## Si, palladium interstitial (Pd<sub>i</sub>)
HSE06 results
Pd–Si nearest-neighbour bond length for charge 0: 2.44 Å